compound, symmetry, case, functional, remark, ΔEf [eV]
PtS₂Se₄Sn₂, #156, "neutral Se vacancy (site 2 of 4), 36-atom simulation cell, with respect to the elemental phases", r2SCAN, doubtful: it includes the strain energy of another functional's geometry, 1.45
AlCdLa₃S₇, #173, "neutral Cd on the La site, 24-atom simulation cell, with respect to the elemental phases", MACE-MPA-0 (machine-learned potential), -, 5.30
InGa3Se4Te2, Cm, "neutral F interstitial, 30-atom cell, from the pure elements", r2SCAN+D4, -, -2.10
Hf2V3Co, R-3m, "neutral B interstitial, 24-atom cell, from the pure elements", rev-vdW-DF2, doubtful: it includes the strain energy of another functional's geometry, 0.16
Ni₄Si₄Zr₃, #71, "neutral Zr vacancy (12-fold site), 33-atom simulation cell, with respect to the elemental phases", HSE06, doubtful: it includes the strain energy of another functional's geometry, 4.81
ordered LaPd₂In₀.₅Al₁.₅, #21, "neutral Pd vacancy (site 2 of 3), 30-atom simulation cell, with respect to the elemental phases", r2SCAN, -, 1.71
AlCu₃Te₄, #121, "neutral Cu vacancy (site 1 of 2), 32-atom simulation cell, with respect to the elemental phases", LDA, doubtful: it includes the strain energy of another functional's geometry, 1.02
Al₅N₆Sc, #115, "neutral H interstitial, 48-atom simulation cell, with respect to the elemental phases", PET-OMat-S+D3(BJ) (machine-learned potential), -, 0.38
LuF3, Pm-3m, "neutral Li interstitial, 32-atom cell, Lu-rich", r2SCAN, -, 0.79
AgGe₄Pt₃Y₂, #115, "neutral Y on the Pt site (5-fold site), 30-atom simulation cell, with respect to the elemental phases", PBEsol, -, 3.04
BaCu₂GeS₃Se, #1, "neutral Se vacancy, 32-atom simulation cell, with respect to the elemental phases", PBEsol, -, 1.52
F₆Na₂Th, #150, "neutral F vacancy (12-fold site), 27-atom simulation cell, with respect to the elemental phases", r2SCAN+D3(BJ), -, 6.76
ordered CoTeCl₀.₅Br₀.₅, #25, "neutral Te vacancy (site 2 of 2), 24-atom simulation cell, with respect to the elemental phases", BEEF-vdW, doubtful: it includes the strain energy of another functional's geometry, 1.60
AlCuNb, #107, "neutral Nb vacancy, 27-atom simulation cell, with respect to the elemental phases", PBEsol, -, 2.48
BrPZn₂, #122, "neutral P on the Br site, 32-atom simulation cell, with respect to the elemental phases", PET-OMat-S (machine-learned potential), -, 2.49
As₆Ga₅In, #115, "neutral Ga vacancy (site 3 of 3), 24-atom simulation cell, with respect to the elemental phases", PET-OMAD-S (machine-learned potential), -, 3.01